First-principles data

* Si(100)-(2×1) surface with every surface dimer terminated by one H per atom, etch step (*Si)2SiCl2 + Cl2(g) → (*Si)SiCl3 + *SiCl (Cl2 breaking the Si-Si back bond; once the site has reacted with 1 HCl), surface area of 1.18 nm² per cell: rev-vdW-DF2//r2SCAN+rVV10 (remark: not checked against measurements) energy of adsorption before the reaction step (negative if bound) -0.26 eV, ΔE from the separated reactants to the product -2.00 eV, energy of reaction at the most stable site found, referenced to the separated reactants -2.31 eV
* clean Ge(111)-2×2 with adatoms, reaction B2H6(g) → BH3* + BH3(g) (dissociative adsorption; one BH3 stays on the Ge rest atom) at an adatom and the nearest rest atom (bare Ge and bare Ge), 1.66 nm² cell: HSE06-D3(BJ)//r2SCAN+rVV10 (remark: not checked against measurements) energy of adsorption before reaction, with negative values for bound states -0.37 eV, energy of reaction between isolated reactants and isolated products 0.88 eV
* α-cristobalite SiO2(101) terminated by 4.9 non-geminal single silanol groups per nm², reaction O-AlMe(OiPr)* + NH3 → O-Al(NH2)(OiPr)* + CH4 (co-reactant's ligand exchange; following O-H* + AlMe2(OiPr) → O-AlMe(OiPr)* + CH4; the grafted Al is bonded to one O and one OH of the surface), A = 1.63 nm² per surface cell: ωB97M-V//r2SCAN+rVV10 with a CCSD(T) cluster correction (remark: not checked against measurements) energy of adsorption before reaction, with negative values for bound states -0.81 eV, energy of reaction between isolated reactants and isolated products -0.68 eV, reaction energy ΔE, separated reactants → adsorbed products (before desorption) -0.85 eV, product desorption energy 0.17 eV
* clean Si0.5Ge0.5(001)-2×1, strained to the lattice of Si (−2.0%), reaction SiH3CH3(g) → SiH2CH3* + H* (dissociative adsorption) at the two atoms of one dimer (bare Ge and bare Ge), 2.36 nm² cell: rev-vdW-DF2//r2SCAN+rVV10 (remark: not checked against measurements; one random arrangement of the alloy) energy of adsorption before reaction, with negative values for bound states -0.43 eV, ΔE_rxn from the separated reactants to the product -1.25 eV
* clean a-InGaZnO4, etch step HF(g) → F (on 1 Ga) + H (on 1 O) (HF splitting its H-F bond, starting over Ga and O), surface area of 1.16 nm² per cell: HSE06-D3(BJ)//r2SCAN+rVV10 (remark: not checked against measurements; one patch of a glass that a learned potential made) energy of adsorption before the reaction step (negative if bound) -0.45 eV, ΔE from the separated reactants to the product -1.69 eV
* hydroxylated m-HfO2(-111) with 2.3 terminal and 2.3 bridging OH groups per nm², reaction O-Hf(OMe)3* + H2O → O-Hf(OH)(OMe)2* + MeOH (co-reactant's ligand exchange; following O-H* + Hf(OMe)4 → O-Hf(OMe)3* + MeOH; the grafted Hf is bonded to two O of the surface), A = 1.31 nm² per surface cell: r2SCAN+rVV10 (remark: not checked against measurements) energy of adsorption before reaction, with negative values for bound states -1.35 eV, energy of reaction between isolated reactants and isolated products 0.14 eV, reaction energy ΔE, separated reactants → adsorbed products (before desorption) -0.57 eV, product desorption energy 0.71 eV
* Ru(0001) clean surface, reaction H2 → H* + H* (dissociative adsorption), A = 1.01 nm² per surface cell: r2SCAN+rVV10 (remark: not checked against measurements) energy of adsorption before reaction, with negative values for bound states -0.68 eV, ΔE_rxn from the separated reactants to the product -1.38 eV, reaction energy for the lowest-energy site found, from separated reactants to product -1.43 eV
* NH2/NH-terminated β-Si3N4(10-10) (4.5 NH2/nm², 4.5 NH/nm²), etch step (*N)3Si(NH2) + H2O(g) → (*N)3Si(OH) + NH3(g) (H2O replacing NH2), simulation cell of 1.32 nm²: HSE06-D3(BJ)//r2SCAN+rVV10 with a ωB97M-V cluster correction (remark: not checked against measurements) energy change on adsorption of the intact reactant (negative if bound) -0.57 eV, E(separated products) − E(separated reactants) -0.62 eV, energy of the adsorbed products relative to the separated reactants -1.03 eV, desorption energy of the gas-phase product 0.41 eV
* hydroxylated monoclinic ZrO2(-111) surface with a bridging OH density of 4.5 nm⁻², reaction O-H* + Hf(NEtMe)4 → O-Hf(NEtMe)3* + HNEtMe (first ligand exchange), A = 1.33 nm² per surface cell: HSE06-D3(BJ)//r2SCAN+rVV10 (remark: not checked against measurements) energy of adsorption before reaction, with negative values for bound states -2.46 eV, energy of reaction between isolated reactants and isolated products -2.64 eV, E(separated products, best site found) − E(separated reactants) -3.52 eV, reaction energy ΔE, separated reactants → adsorbed products (before desorption) -3.08 eV, product desorption energy 0.44 eV
* Ir(111) clean surface, reaction Ni(CO)4 → Ni(CO)3* + CO* (dissociative adsorption), A = 1.02 nm² per surface cell: RPBE//r2SCAN+rVV10 (remark: not checked against measurements) energy of adsorption before reaction, with negative values for bound states -1.85 eV, ΔE_rxn from the separated reactants to the product -2.36 eV
* otherwise clean GaAs(111)A-2×2, reaction AsH3(g) + CH3* → AsH2* + CH4(g) (exchange with a surface group; the molecule's H atom bonds to the surface group's C atom, and the rest of the molecule stays on the surface) at a surface Ga atom, a neighbouring As bears H, 1.66 nm² cell: rev-vdW-DF2//r2SCAN+rVV10 (remark: not checked against measurements) energy of adsorption before reaction, with negative values for bound states -0.38 eV, energy of reaction between isolated reactants and isolated products -0.92 eV, reaction energy ΔE, separated reactants → adsorbed products (before desorption) -1.05 eV, product desorption energy 0.13 eV
* fluorinated α-Al2O3(0001), with 15.3 F per nm², ligand transfer F* + BCl3 → Cl* + BFCl2, which hands Cl to a top Al atom (originally bonded to 3 O and 3 F; already with 2 Cl in place of as many F), 1.37 nm² cell: r2SCAN+rVV10 (remark: not checked against measurements) energy of adsorption before the reaction step (negative if bound) -0.33 eV